DFT results

[r²SCAN] Zn4InGa in F-43m: avg. Bader vol. (Zn) = 15.4 Å³, avg. Bader vol. (In) = 21.3 Å³, avg. Bader vol. (Ga) = 19.5 Å³